Computed values

beta-O4SiSr2, In atom occupying a Si lattice site, 1/4 substitution; PBEsol; substitutional energy: 7.91 eV
AuCrPd2 (P4/mmm, #123), Cu atom occupying an Au lattice site, 1/8 substitution; PET-OMat-S (machine-learned potential); substitutional energy: 0.19 eV
Y5Ru2Ga (Fmmm), Zn substituting for Ga, 1 in 4; r²SCAN+SOC (remark: doubtful: it includes the strain energy of another functional's geometry); substitutional energy: 0.70 eV
Ca2InZn3 (Cm, #8), Hg atom occupying an In lattice site, 1/4 substitution; PBEsol; substitutional energy: -0.16 eV
1T-Se2Sn, B atom occupying a Sn lattice site, 1/9 substitution; PET-OMAD-S (machine-learned potential) (remark: doubtful: it includes the strain energy of another functional's geometry); substitutional energy: 1.95 eV
Sn6SiO8 (I-4m2), W substituting for Sn, 1 in 12; LDA (remark: doubtful: it includes the strain energy of another functional's geometry); substitutional energy: 4.21 eV
Ni4P4Ta5 (P-1, #2), Co atom occupying a Ni lattice site, 1/8 substitution; PBEsol; substitutional energy: 0.11 eV
In3Ga5Se6S2 (Pm), Si substituting for Ga (site 4 of 5), 1 in 10; HSE06+D3(BJ) (remark: doubtful: it includes the strain energy of another functional's geometry); substitutional energy: 2.02 eV
Al5Rh4Ru (P4/mmm, #123), Pd atom occupying a Ru lattice site, 1/4 substitution; HSE06; substitutional energy: -0.39 eV
Hg4SSe3 (P3m1), P substituting for S, 1 in 4; PBEsol; substitutional energy: 1.08 eV
Bi2KMg2Na (P4mm, #99), As atom occupying a Bi lattice site (site 1 of 2), 1/8 substitution; PBEsol; substitutional energy: -0.40 eV
CrRh2Sn (P4/mmm, #123), Ru atom occupying a Rh lattice site, 1/16 substitution; PBEsol; substitutional energy: 0.62 eV
Ge2HfTaV2 (P4mm, #99), Sc atom occupying a Hf lattice site, 1/4 substitution; r²SCAN+D3(BJ)-ATM; substitutional energy: -0.10 eV
C3NS4Y8 (R-3m, #166), Te atom occupying a S lattice site (site 2 of 2), 1/8 substitution; r2SCAN; substitutional energy: 2.60 eV
O2Si (C2/m, #12), Li atom occupying a Si lattice site (site 1 of 2), 1/12 substitution; PBEsol (remark: doubtful: it relaxed to a cell whose proportions differ from the given one's by over 8%); substitutional energy: 9.46 eV
BiLaSbY (R3m, #160), Se atom occupying a Sb lattice site, 1/7 substitution; HSE06 (remark: doubtful); substitutional energy: -1.49 eV
O3SrZn2 (Immm, #71), Ga atom occupying a Zn lattice site, 1/18 substitution; r²SCAN+D3(BJ); substitutional energy: 0.43 eV
scheelite-type BiF4Li, S atom occupying a F lattice site, 1/16 substitution; PBEsol; substitutional energy: 5.29 eV
Ag2HO4P (P3112, #151), Pt atom occupying an Ag lattice site (5-fold site), 1/6 substitution; r²SCAN+rVV10; substitutional energy: 1.75 eV
As3Ga4In4Sb5 (P1, #1), P atom occupying an As lattice site (site 2 of 2), 1/6 substitution; TM (remark: doubtful: it includes the strain energy of another functional's geometry); substitutional energy: 0.03 eV
O6WY2 (P42/mnm, #136), Ca atom occupying an Y lattice site, 1/8 substitution; MS2 (remark: doubtful: it includes the strain energy of another functional's geometry); substitutional energy: 3.69 eV
Cr (Im-3m, #229), Co at a substitutional site, 1/32 substitution; r2SCAN (remark: doubtful); substitutional energy: -7.44 eV
PtCuZn3Sn2 (P63/mmc), Pb substituting for Sn, 1 in 12; r²SCAN+SOC (remark: doubtful: it includes the strain energy of another functional's geometry); substitutional energy: 0.61 eV
Mo2Ti (Fd-3m, #227), Mn atom occupying a Mo lattice site, 1/16 substitution; LDA (remark: doubtful: it includes the strain energy of another functional's geometry); substitutional energy: -0.25 eV